When a (001)-oriented monoclinic Ti$_2$VC$_2$ surface [C2/m, No. 12] (5.5 Å film) is calculated with HSE06, the calculated band gap E$_g$ is 0.0 eV.
When a (11$\bar{2}$0)-oriented trigonal Ru$_3$Pt$_2$Ni surface [P3m1, No. 156] (5.4 Å film) is calculated with HISS, the vacuum work function is 4.8 eV.
When the neutral H$_\text{i}$ defect in β-tantalum heminitride (27-atom cell, N-rich) is calculated with LAK (remark: doubtful: it includes the strain energy of another functional's geometry), the E$_f$ is 0.5 eV.
We ran WC on a neutral As vacancy in AsNbO4 [P21] (24-atom cell) and found that its total spin magnetic moment of the cell is 1 Bohr magnetons and its highest spin moment of any atom is 0.150 Bohr magnetons.